Calculations on an O atom (bonded to 2 In and 1 Ga; 2.94 Å from the defect) at an O vacancy holding one H (charge +1; as H on metal; the missing O was bonded to 1 In, 1 Ga and 1 Zn; nearest metals In at 2.1 Å, Zn at 2.4 Å, Ga at 3.3 Å, In at 3.5 Å and Zn at 3.7 Å) in amorphous InGaZnO4 of low density (5.24 g/cm³) with r²SCAN (remark: not checked against measurements; a learned potential made the glass; includes a lasting rearrangement of the glass; without the cell's charged background, about 0.2 eV higher per unit of positive charge; with the core hole its sign may differ) yield an initial-state O 1s core-level binding energy shift relative to the O average in the defect-free film of 0.25 eV and an initial-state O 1s core-level binding energy shift relative to the same atom in the defect-free structure of -0.09 eV. Calculations on the gas-phase reaction AlH3 → AlH + H2 with r2SCAN-D4//PBE0-D3(BJ) (remark: not checked against measurements) yield a ΔH‡ (298 K), one step of 245.8 kJ/mol. With DD-r2SCAN, we obtain for palladium replacing silicon in β-Si3N4 (in its lowest form at each charge) (remark: not checked against measurements) a relaxation volume for q = -2, EF at the VBM of 13.6 Å3 and a relaxation volume in charge state -2 with the Fermi level at the conduction band minimum of 9.1 Å3. With HSE, we obtain for ScPt2In (Fm-3m) (r2SCAN structure) (remark: the lattice has imaginary phonons at 295 K in one or more functionals) a ballistic conductance per unit area across the (001) plane of 0.688 ×10¹⁵ S/m², a ballistic conductance per unit area across the (110) plane of 0.755 ×10¹⁵ S/m² and a ballistic conductance per unit area across the (111) plane of 0.800 ×10¹⁵ S/m². With rev-vdW-DF2, we obtain for a 2-atom Ag cluster on bare Ge(100), with buckled dimers (p(2×2)) (unreacted with the surface) (remark: the same calculation in r2SCAN+rVV10 missed its lab check; an atom lies within the surface) an energy of the heaped or upright form less the flat-lying form of 0.49 eV. With r²SCAN, we obtain for mode I cleavage on (311) in Si (Fd-3m, No. 227) (cut between atomic planes 0.41 Å apart) (remark: not checked against measurements) a relaxed work of separation W_sep in the 1×1 surface cell (both surfaces combined) of 3.57 J m⁻², an unrelaxed work of separation (both surfaces combined) of 4.55 J m⁻², a critical cleavage stress σc for rigid separation of 29.3 GPa, an opening displacement at peak traction of 0.8 Å and a rigid W_sep per broken bond of 2.32 eV. Calculations on fluorine interstitial defect in amorphous In-Ga-Zn oxide of metal composition In:Ga:Zn = 4:1:1 (at a site where it rests at charge -1 as a fluoride ion, with F bonded to Zn at 2.00 Å, Ga at 2.04 Å, Fermi level at the conduction band minimum, against ½F2) with HSE (remark: a learned potential made the glass; not checked against measurements; one site in one model) yield an energy of formation for charge state -1 of -2.77 eV. With ωB97M-V//ωB97X-D3(BJ), we obtain for gaseous Mg(NMe2)⁺ (cation of: (dimethylamido)magnesium) (remark: a ground state's spin is unsure) a spin degeneracy of the electronic ground state of 3.